Computed values

Within LAK, Si in place of Hf in the a-HfO₂ stack between TiN(001) electrodes, with an added 5.2 O/nm² (3.1 Å from the electrode's outer plane at interface 1, in the amorphous HfO2, at a site bonded to 1 N + 7 O, 8.6×10¹³ per cm²) (remark: one site in one model; the defect moves or rebonds away from this site; not checked against measurements) is found to have a formation energy at the electrode's Fermi level (against Si and hcp Hf) of 2.94 eV.